Computed values

## P42/nmc-phase HfO2 whose cation sites are 6.25% Al and whose O sites are 1.56% vacant, the vacancies compensating the dopant, in-plane lattice fixed to the polar phase's (111) plane at -3% biaxial strain, most stable orientation of this phase, one Hf30Al2O63 special quasirandom structure
LDA results
remark: not checked against measurements; the tetragonal cell is distorted, and is tetragonal only on average
shortest edge of the pseudocubic cell: 4.995 Å
middle edge of the pseudocubic cell: 5.037 Å
longest edge of the pseudocubic cell: 5.139 Å

## P21/c-phase ZrO2 doped with tin (6.25% of cations) and containing uncompensated oxygen vacancies (1.56% of oxygen sites), fully relaxed Zr30Sn2O63 supercell, one special quasi-random structure
LDA results
remark: not checked against measurements
shortest edge of the pseudocubic cell: 5.071 Å
middle edge of the pseudocubic cell: 5.186 Å
longest edge of the pseudocubic cell: 5.240 Å

## tetragonal (P42/nmc) HfO2 with Ca on 3.12% of the cation sites and compensating vacancies on 1.56% of the O sites, clamped to the polar phase's (111) plane at +3% biaxial strain, in its own lowest orientation, one quasi-random Hf31CaO63 cell
r²SCAN results
remark: not checked against measurements; the tetragonal cell is distorted, and is tetragonal only on average
shortest edge of the pseudocubic cell: 5.112 Å
middle edge of the pseudocubic cell: 5.150 Å
longest edge of the pseudocubic cell: 5.208 Å

## tetragonal (P42/nmc) ZrO2, clamped to the polar phase's (101) plane at -3% biaxial strain, in its own lowest orientation
r2SCAN+rVV10 results
remark: not checked against measurements
shortest edge of the pseudocubic cell: 4.909 Å
middle edge of the pseudocubic cell: 5.118 Å
longest edge of the pseudocubic cell: 5.226 Å

## P42/nmc-phase Hf0.5Zr0.5O2 whose cation sites are 6.25% Ga and whose O sites are 1.56% vacant, the vacancies compensating the dopant, in-plane lattice fixed to the polar phase's (001) plane at 0% biaxial strain, most stable orientation of this phase, one Hf15Zr15Ga2O63 special quasirandom structure
r2SCAN+rVV10 results
remark: not checked against measurements; the tetragonal cell is distorted, and is tetragonal only on average
shortest edge of the pseudocubic cell: 5.027 Å
middle edge of the pseudocubic cell: 5.064 Å
longest edge of the pseudocubic cell: 5.243 Å

## monoclinic (P21/c) ZrO2 with Ba on 3.12% of the cation sites and compensating vacancies on 1.56% of the O sites, clamped to the polar phase's (111) plane at +1% biaxial strain, in its own lowest orientation, one quasi-random Zr31BaO63 cell
r2SCAN+rVV10 results
remark: not checked against measurements
shortest edge of the pseudocubic cell: 4.966 Å
middle edge of the pseudocubic cell: 5.129 Å
longest edge of the pseudocubic cell: 5.329 Å

## Sn-doped antipolar orthorhombic Pbca HfO2 with 18.8% of the cation sites occupied by Sn, fully relaxed Hf26Sn6O64 supercell, one special quasi-random structure
r2SCAN+rVV10 results
remark: not checked against measurements
shortest edge of the pseudocubic cell: 4.991 Å
middle edge of the pseudocubic cell: 5.048 Å
longest edge of the pseudocubic cell: 5.212 Å

## tetragonal La:HfO2 (space group P42/nmc) with 6.25% La on the cation sublattice, 1.56% compensating vacancies on the O sublattice and sequential dopant filling of adjacent cation layers perpendicular to the polar phase's c axis, fully relaxed Hf30La2O63 supercell
LDA results
remark: not checked against measurements; the tetragonal cell is distorted, and is tetragonal only on average
shortest edge of the pseudocubic cell: 5.052 Å
middle edge of the pseudocubic cell: 5.063 Å
longest edge of the pseudocubic cell: 5.101 Å

## P21/c monoclinic phase of Hf0.5Zr0.5O2 with Si dopants occupying 6.25% of cation sites, in-plane lattice fixed to the polar phase's (111) plane at +2% biaxial strain, most stable orientation of this phase, one Hf15Zr15Si2O64 special quasirandom structure
r²SCAN results
remark: not checked against measurements
shortest edge of the pseudocubic cell: 4.974 Å
middle edge of the pseudocubic cell: 5.198 Å
longest edge of the pseudocubic cell: 5.269 Å

## P21/c monoclinic ZrO2 with 6.25% La and 3.12% Ge cation-site substitution and 1.56% compensating O-site vacancies, fully relaxed Zr29La2GeO63 supercell, one special quasi-random structure
LDA results
remark: not checked against measurements
shortest edge of the pseudocubic cell: 5.135 Å
middle edge of the pseudocubic cell: 5.202 Å
longest edge of the pseudocubic cell: 5.263 Å

## monoclinic (P21/c) HfO2 with Ga on 12.5% of the cation sites and Ta on 12.5% of the cation sites, stress-free, one quasi-random Hf24Ga4Ta4O64 cell
GGA-PBEsol results
remark: not checked against measurements
shortest edge of the pseudocubic cell: 5.056 Å
middle edge of the pseudocubic cell: 5.097 Å
longest edge of the pseudocubic cell: 5.274 Å

## Mo-doped monoclinic HfO2 (P21/c) with 12.5% of cation sites doped and charge-compensating cation vacancies on 6.25% of cation sites, fully relaxed Hf26Mo4O64 supercell, one special quasi-random structure
r2SCAN+rVV10 results
remark: not checked against measurements
shortest edge of the pseudocubic cell: 5.055 Å
middle edge of the pseudocubic cell: 5.155 Å
longest edge of the pseudocubic cell: 5.281 Å

## P21/c monoclinic phase of ZrO2 with Ce dopants occupying 6.25% of cation sites, in-plane lattice fixed to the polar phase's (111) plane at +3% biaxial strain, most stable orientation of this phase, one Zr30Ce2O64 special quasirandom structure
r2SCAN+rVV10 results
remark: not checked against measurements
shortest edge of the pseudocubic cell: 5.027 Å
middle edge of the pseudocubic cell: 5.181 Å
longest edge of the pseudocubic cell: 5.385 Å

## Gd/Ta co-doped tetragonal ZrO2 (P42/nmc) with 12.5% Gd and 12.5% Ta on the cation sites, fully relaxed Zr24Gd4Ta4O64 supercell, one special quasi-random structure
HSE06 results
remark: not checked against measurements
shortest edge of the pseudocubic cell: 5.118 Å
middle edge of the pseudocubic cell: 5.131 Å
longest edge of the pseudocubic cell: 5.210 Å

## polar orthorhombic (Pca21) Hf0.5Zr0.5O2 with Sc on 6.25% of the cation sites and compensating vacancies on 1.56% of the O sites, clamped to the polar phase's (001) plane at +2% biaxial strain, in its own lowest orientation, one quasi-random Hf15Zr15Sc2O63 cell
r²SCAN results
remark: not checked against measurements
shortest edge of the pseudocubic cell: 4.997 Å
middle edge of the pseudocubic cell: 5.152 Å
longest edge of the pseudocubic cell: 5.362 Å

## Mn-doped m-Hf0.5Zr0.5O2 (P21/c), 6.25 cat% Mn, with 3.12% compensating O vacancies, fully relaxed Hf15Zr15Mn2O62 supercell, one special quasi-random structure
r²SCAN results
remark: not checked against measurements
shortest edge of the pseudocubic cell: 5.141 Å
middle edge of the pseudocubic cell: 5.197 Å
longest edge of the pseudocubic cell: 5.311 Å

## antipolar orthorhombic (Pbca) Hf0.5Zr0.5O2 with Al on 6.25% of the cation sites and compensating vacancies on 1.56% of the O sites, clamped to the polar phase's (001) plane at +2% biaxial strain, in its own lowest orientation, one quasi-random Hf15Zr15Al2O63 cell
r²SCAN results
remark: not checked against measurements
shortest edge of the pseudocubic cell: 4.931 Å
middle edge of the pseudocubic cell: 5.131 Å
longest edge of the pseudocubic cell: 5.366 Å

## tetragonal (P42/nmc) Hf0.5Zr0.5O2 with La on 3.12% of the cation sites and Ta on 3.12% of the cation sites, stress-free, one quasi-random Hf15Zr15LaTaO64 cell
r²SCAN results
remark: not checked against measurements; the tetragonal cell has distorted in this method
shortest edge of the pseudocubic cell: 5.099 Å
middle edge of the pseudocubic cell: 5.115 Å
longest edge of the pseudocubic cell: 5.282 Å

## P42/nmc-phase ZrO2 whose cation sites are 6.25% La and whose O sites are 1.56% vacant, the vacancies compensating the dopant, in-plane lattice fixed to the polar phase's (001) plane at -1% biaxial strain, most stable orientation of this phase, one Zr30La2O63 special quasirandom structure
GGA-PBEsol results
remark: not checked against measurements
shortest edge of the pseudocubic cell: 5.025 Å
middle edge of the pseudocubic cell: 5.126 Å
longest edge of the pseudocubic cell: 5.231 Å

## Gd/Ta co-doped tetragonal Hf0.5Zr0.5O2 (P42/nmc) with 12.5% Gd and 12.5% Ta on the cation sites, fully relaxed Hf12Zr12Gd4Ta4O64 supercell, one special quasi-random structure
r2SCAN+rVV10 results
remark: not checked against measurements
shortest edge of the pseudocubic cell: 5.108 Å
middle edge of the pseudocubic cell: 5.119 Å
longest edge of the pseudocubic cell: 5.196 Å

## aluminum and vanadium co-doped ZrO2, monoclinic P21/c polymorph, 6.25% and 6.25% of cation sites respectively, fully relaxed Zr28Al2V2O64 supercell, one special quasi-random structure
HSE06 results
remark: not checked against measurements
shortest edge of the pseudocubic cell: 5.114 Å
middle edge of the pseudocubic cell: 5.122 Å
longest edge of the pseudocubic cell: 5.349 Å

## Ni:ZrO2 in the antipolar Pbca phase, 6.25 cation% Ni, with compensating V_O on 3.12% of O sites, fully relaxed Zr30Ni2O62 supercell, one special quasi-random structure
r²SCAN results
remark: not checked against measurements
shortest edge of the pseudocubic cell: 5.039 Å
middle edge of the pseudocubic cell: 5.113 Å
longest edge of the pseudocubic cell: 5.247 Å

## Sn-doped antipolar o-Hf0.5Zr0.5O2 (Pbca) with Sn on 6.25% of cation sites and 3.12% of O sites vacant without charge compensation, fully relaxed Hf15Zr15Sn2O62 supercell, one special quasi-random structure
r²SCAN results
remark: not checked against measurements
shortest edge of the pseudocubic cell: 5.008 Å
middle edge of the pseudocubic cell: 5.106 Å
longest edge of the pseudocubic cell: 5.259 Å

## aluminum and niobium co-doped ZrO2, monoclinic P21/c polymorph, 12.5% and 12.5% of cation sites respectively, fully relaxed Zr24Al4Nb4O64 supercell, one special quasi-random structure
GGA-PBEsol results
remark: not checked against measurements
shortest edge of the pseudocubic cell: 5.059 Å
middle edge of the pseudocubic cell: 5.098 Å
longest edge of the pseudocubic cell: 5.290 Å